Calculated properties

1. polar Pca2₁ phase of HfO₂ with 12.5 cat.% Ga and 12.5 cat.% Ta, stress-free, one quasi-random Hf24Ga4Ta4O64 cell, uniform polarization reversal with the polar and spacer layers swapping roles: HSE06 on r2SCAN+rVV10 geometries calculated bandgap energy (at the transition state) 5.49 eV
2. HfI₄ adsorbed on silanol-terminated α-quartz SiO₂(0001), 9.7 geminal Si–OH nm⁻², coverage 0.70 per nm², intact: rev-vdW-DF2//r2SCAN+rVV10 (remark: the same calculation in r2SCAN+rVV10 missed its lab check) electronic adsorption energy ΔE_ads, exothermic negative -0.67 eV